DFT results

Si(SiH3)F2-H + HO2⁻ reaction (aqueous Si-H oxidation, cluster model of Si), 1 M etchant, +3 explicit H2O, multi-step oxidation / DLPNO-CCSD(T)/CBS//B3LYP-D4 plus ωB97M-V/SMD solvation (remark: this method missed its lab check; the change with temperature is unreliable) / per-bond log10 TST rate (rate in s⁻¹) for 1 M etchant at T = 80 °C: 5.1
cubic silicon [No. 227], under (001)[110] shear, all other stress components relaxed / DFT-r2SCAN / minimum Si–Si distance at maximum stress among atoms that are neighbors in the unstrained crystal: 2.27 Å / maximum Si-Si distance at maximum stress among pairs that are neighbors at zero strain: 2.51 Å
Ti(N(CH3)2)2(NH)Cl adsorbed on N/Ti-terminated TiN(100) / rev-vdW-DF2 (remark: this method missed its lab check) / formation energy (reference states: Ti(s), CH4(g), NH3(g), HCl(g), H2(g)): -2.23 eV
ZB AlN containing 45.8% scandium (cation basis), no applied stress, one SQS realization with cell contents Al26Sc22N48 / HSE06 on r²SCAN+rVV10 geometries (remark: not checked against measurements) / valence band offset relative to the wurtzite phase (anion-aligned): -0.33 eV / E_CBM − E_CBM(wurtzite), aligned at the anions: -0.54 eV
cubic ordered In0.75Al0.25As [No. 215], Ti interstitial, chemically ordered alloy / DFT-HSE06 (remark: a lower state may be missing; spin-orbit coupling matters here, and is left out; less sure for a partly filled d or f shell; this method missed its lab check) / (3+/2+) triple donor level above the valence band: 0.44 eV / (3+/2+) triple donor level below the conduction band: 0.60 eV / (2+/+) double donor level above the valence band: 0.81 eV / (2+/+) double donor level below the conduction band: 0.23 eV
tetragonal Sr2Pb3 [No. 127], cell and coordinates from the r²SCAN meta-GGA / LAK + Boltzmann transport with a constant mean free path (remark: the same calculation in r2SCAN missed its lab check) / Hall carrier concentration nH at 295 K (from the magnitude of the mean RH): 1.44 ×10²² cm⁻³ / μH(295 K) per nm of mean free path: 2.02 cm²/(V s)
AlMe2Cl adsorbed on Cu(100), with half a layer of Cl in fourfold hollows (c(2×2)), coverage 0.99 per nm², intact / r²SCAN+rVV10 (remark: not checked against measurements; counts from the monomer, though the vapour can be largely dimers) / ΔE_ads (negative means binding): -0.57 eV
a-InGaZnO4 model prepared by cooling at 270 K/ps, In atom (bonded to 5 O; 3.95 Å from the defect) at an O vacancy holding one H (charge -1; as H on metal; the missing O was bonded to 2 In and 1 Ga; nearest metals In at 1.8 Å, Ga at 2.1 Å, In at 2.4 Å, In at 3.5 Å and Ga at 3.5 Å) / HSE06 on r²SCAN geometries (remark: such values missed their lab check, which had only other elements; a learned potential made the glass; it may ionize in a larger cell; metals trap two of the electrons, and in HSE06 such forms are almost never as stable as charge +1) / ¹¹⁵In nuclear quadrupole coupling constant (C_Q): 363 MHz
hydroxylated monoclinic ZrO2(-111) facet bearing 4.5 bridging OH groups per square nanometer, butanethiol adsorbed, 1.33 nm² supercell / rev-vdW-DF2//r²SCAN+rVV10 (remark: not checked against measurements; includes a rearrangement of the surface) / energy change on adsorption of the intact molecule (negative if bound): -1.01 eV
gaseous MoCp2Br, name: bromobis(cyclopentadienyl)molybdenum / ωB97X-D3(BJ) / shortest central atom–ligand distance d(Mo–C): 2.245 Å / maximum Mo–C distance (central atom to ligand): 2.315 Å / Mo-Br internuclear distance: 2.549 Å / ∠(Br–Mo–Cp_cent): 108 deg / Cg–Mo–Cg angle (Cg = Cp ring centroid): 144 deg
tetragonal P42/nmc phase of Hf0.5Zr0.5O2 with Y (6.25% of cation sites) and Ce (3.12% of cation sites), charge-balanced by vacancies on 1.56% of the O sublattice, no applied stress, one SQS realization with cell contents Zr15Hf14Y2CeO63 / DFT-HSE06 (remark: not checked against measurements) / shortest lattice parameter of the pseudocubic cell: 5.098 Å / intermediate-length cell edge in the pseudocubic setting: 5.111 Å / longest pseudocubic lattice constant: 5.176 Å
Si–H bond cleavage in SiH3-H by HF2⁻ in aqueous solution, 3 added explicit waters, c(etchant) = 1 mol/L, along the associative path / DLPNO-CCSD(T)/CBS//B3LYP-D4 plus ωB97M-V/SMD solvation (remark: this method missed its lab check; the change with temperature is unreliable) / per-bond log10 TST rate (rate in s⁻¹) for 1 M etchant at T = 80 °C: 0.5
freestanding anatase (I41/amd) TiO2 (110) slab with 6 cation layers, clean slab / one-shot HSE06 on r²SCAN+rVV10 orbitals and geometries (remark: not checked against measurements; one-shot gaps come out too wide in this compound; the k-mesh can miss a band edge) / electron affinity averaged over both surfaces: 3.39 eV / theoretical bandgap (counting any surface states): 4.69 eV
the gas-phase dissociative electron attachment e⁻ + Ni(EtCp)(OH) → Ni(EtCp) + OH⁻ / ωB97M-V//ωB97X-D3(BJ) (remark: not checked against measurements) / Eth (thermochemical, 0 K): 2.33 eV
WCl6 adsorbed on hydroxylated monoclinic HfO2(-111) with 2.3 × 10¹⁴ terminal and 2.3 × 10¹⁴ bridging OH per cm², coverage 0.76 per nm², reacted: split into WCl5 (on Hf and O) and Cl (on Hf), 1 W-Cl bond opened / ωB97M-V//r²SCAN+rVV10 (remark: not checked against measurements; other products may be lower) / adsorption energy of the reacted state relative to the gas-phase molecule (negative if exothermic): -3.48 eV
amorphous In-Ga-Zn oxide (In:Ga:Zn = 3:1:1), O atom (bonded to 2 In and 1 Zn; to 2 In and 2 Zn without the defect; 2.99 Å from the defect) at an O vacancy holding one H (charge -1; as H on metal; the missing O was bonded to 2 In and 1 Zn; nearest metals Ga at 1.1 Å, Zn at 1.8 Å, Zn at 2.0 Å, In at 3.3 Å and Zn at 3.4 Å) / LAK on r²SCAN geometries (remark: such values missed their lab check; a learned potential made the glass; it may ionize in a larger cell; metals trap two of the electrons, and in HSE06 such forms are almost never as stable as charge +1) / nuclear quadrupole coupling constant C_Q of ¹⁷O: -3.53 MHz
amorphous In-Ga-Zn-O (In:Ga:Zn = 1:1:2), O atom (bonded to 1 In and 2 Ga; 2.67 Å from the defect) at an O vacancy holding one H (charge -1; as H on metal; the missing O was bonded to 2 Ga and 1 Zn; nearest metals In at 1.8 Å, Zn at 2.1 Å, Ga at 2.7 Å, In at 3.0 Å and Ga at 3.1 Å) / DFT-r2SCAN (remark: such values missed their lab check; a learned potential made the glass; it may ionize in a larger cell; metals trap two of the electrons, and in HSE06 such forms are almost never as stable as charge +1) / nuclear quadrupole coupling constant C_Q of ¹⁷O: 5.83 MHz / asymmetry ηQ of the quadrupole coupling tensor: 0.37
the gas-phase dissociative ionization e⁻ + Cu(thd) → Cu + thd⁺ (rearranged) + 2 e⁻, thd: 2,2,6,6-tetramethyl-3,5-heptanedionato / B2GP-PLYP-D3(BJ)//ωB97X-D3(BJ) (remark: not checked against measurements) / Eth (thermochemical, 0 K): 9.54 eV
hexagonal tantalum nitride [No. 187], Al randomly substituted for Ta, c = 5.9/100 per lattice site, or 12% relative to Ta sites only / DFT-PBEsol / density: 14.0 g cm⁻³ / relative volume difference from the pristine crystal with the same number of sites (uncertain by 0.5 percentage points or more): -1.1 %
NH2/H-terminated AlN(10-10) (one NH2 on each surface Al, one H on each surface N), band of the scissor of NH2 bonded to Al (6 modes per cell), cell area 0.9 nm² / DFT-PBEsol (remark: not checked against measurements; rough, from few k-points) / per-cell infrared absorption intensity summed over x and y in the surface plane: 8.1 km/mol
initially clean Al(110) after adsorption of 4.4 I atoms per nm², removal of one surface atom as AlI3(g), 0.90 nm² surface cell / rev-vdW-DF2//r²SCAN+rVV10 (remark: not checked against measurements; an upper bound) / energy cost of removal at the easiest site found, with any ligands abstracted from the surface: 2.25 eV
the gas-phase reaction MoH2(EtCp)2 → MoH2(EtCp) + EtCp / CCSD(T)//PBE0-D3(BJ) (remark: not checked against measurements; a ground state's spin is unsure) / 298 K enthalpy of reaction: 522.3 kJ mol⁻¹
clean ruthenium (0001) surface, ordered monolayer of the amine C4H11N (R-NH2 → RNH2*, R = butyl), molecules packed at 3.97 per nm², 1 to a cell / BEEF-vdW on rev-vdW-DF2 geometries (remark: this kind of calculation missed its lab check; such changes were mostly too negative) / coating-induced work function change: -2.61 eV
(101)-oriented α-cristobalite SiO2 with a single-silanol surface concentration of 4.9 × 10¹⁴ cm⁻², Si atom (in C2H6ClSi; bonded to 2 C and Cl, and to O of the surface) of the adsorbed product of the step O-H* + SiMe3Cl → O-SiMe2Cl* + CH4, adsorbed at a surface density of 0.61 × 10¹⁴ per cm² / r²SCAN ΔSCF on r²SCAN+rVV10 geometries (remark: not checked against measurements; the product may have lower forms) / Si 2p3/2 photoelectron line shift in binding energy, with Si coordinated to 3 C and one Cl in TMCS vapor set to zero: 0.91 eV / initial-state part of the Si 2p3/2 shift (relative to Si bonded to 3 C and Cl in gaseous SiMe3Cl): 1.39 eV / final-state (screening) part of the Si 2p3/2 shift (relative to Si bonded to 3 C and Cl in gaseous SiMe3Cl): -0.48 eV
tetragonal molybdenum disilicide [No. 139], C11b structure, (110)[1-11] shear, all other stress components relaxed / DFT-r2SCAN / energy increase ΔE relative to the unsheared crystal at 21% shear strain: 309.6 meV/atom / energy increase ΔE relative to the unsheared crystal at 24.5% shear strain: 398.9 meV/atom / energy increase ΔE relative to the unsheared crystal at 28% shear strain: 488.9 meV/atom / energy increase ΔE relative to the unsheared crystal at 31.5% shear strain: 574.3 meV/atom
clean NiSi(010) surface (indexed in Pnma with b as the shortest axis), surface Si atom (bonded to 4 Ni and Si, and to Cl of the adsorbate; 0.1 Å above the adsorbate-free surface's top heavy atom) beside reacted SiMe3Cl (split into C3H9Si (on Si) and Cl (on Si)), adsorbed at a surface density of 0.89 × 10¹⁴ per cm² / PBEsol ΔSCF on r²SCAN+rVV10 geometries (remark: its lab check passed, but had no case like this; the thin slab distorts; the surface is metastable, as it has a lower form; other products may be lower) / Si 2p3/2 core-electron binding energy (CEBE) from EF on a scale anchored to one measured line: 100.01 eV / XPS chemical shift of Si 2p3/2 from the substrate component: 0.25 eV
SiBr3* on Mo(321) / r²SCAN+rVV10//rev-vdW-DF2 (remark: the same calculation in rev-vdW-DF2 missed its lab check; some starts fell apart, so it may be short-lived) / formation energy relative to HBr(g), SiH4(g) and H2(g): -4.36 eV
tetragonal (P42/nmc) ZrO2 with Al on 3.12% of the cation sites, Gd on 3.12% of the cation sites and compensating vacancies on 1.56% of the O sites, stress-free, one quasi-random Zr30AlGdO63 cell / r²SCAN+rVV10 (remark: not checked against measurements) / polycrystalline bulk modulus in the Hill approximation: 187 GPa / Hill shear modulus, GH: 66 GPa
2×1 reconstruction of the Si0.5Ge0.5 (100) surface terminated with one hydrogen per dimerized atom, (dimethylamino)trimethylsilane adsorbed, 1.22 nm² supercell / rev-vdW-DF2//r²SCAN+rVV10 (remark: not checked against measurements; one random arrangement of the alloy) / energy change on adsorption of the intact molecule (negative if bound): -0.46 eV
Si-terminated bare CoSi2(111) surface (outermost trilayer Si-Co-Si), Hf atom (in Cl3Hf; bonded to 3 Cl, and to 4 Si and 3 Co of the surface) of reacted HfCl4 (split into Cl3Hf (on Co and Si) and Cl (on Co and Si)), adsorbed at a surface density of 0.91 × 10¹⁴ per cm² / r²SCAN ΔSCF on r²SCAN+rVV10 geometries (remark: not checked against measurements; other products may be lower; less sure for a transition metal in a compound) / Hf 4f7/2 chemical shift from hafnium bonded to 4 Cl in the free HfCl4 molecule, vacuum-referenced by adding the adsorbate-free surface's work function: -3.34 eV / initial-state Hf 4f7/2 CLS vs Hf bonded to 4 Cl in HfCl4(g), after adding Φ of the adsorbate-free surface: -0.24 eV / core-hole screening part of ΔEB(Hf 4f7/2) relative to Hf coordinated by 4 Cl in HfCl4(g), with the adsorbate-free work function Φ added: -3.10 eV
cubic scandium trialuminide [No. 221], unsupported (111) film with a thickness of 1.89 nm, made, 8-atomic-layer slab, ordered N adsorption on the top side at a coverage of 3.5 × 10¹⁴ atoms/cm², conduction along [1-21] at 300 K / PBEsol on rescaled r²SCAN geometries (remark: not checked against measurements) / width-normalized ballistic conductance: 8.27 G₀/nm / ballistic conductance per unit cross-sectional area: 0.341 ×10¹⁵ S/m² / bulk-normalized ballistic conductance per area: 0.601 / electrical conductivity normalized to the bulk value for the same constant relaxation time: 0.313 / ballistic conductance relative to the clean film along the same crystal direction: 0.918
magnesium-doped tetragonal Hf0.5Zr0.5O2 (space group P42/nmc) with Mg on 6.25% of its cation sites and compensating vacancies on 3.12% of its O sites, on a (001) polar-phase template at 0% epitaxial strain, in its own energetically favored orientation, one Hf15Zr15Mg2O62 quasirandom configuration / r²SCAN+rVV10 (remark: the tetragonal cell is distorted, and is tetragonal only on average) / average AIM (Bader) charge of Mg: 1.77 e / average AIM (Bader) charge of Hf: 2.72 e / average AIM (Bader) charge of Zr: 2.69 e / average AIM (Bader) charge of O: -1.37 e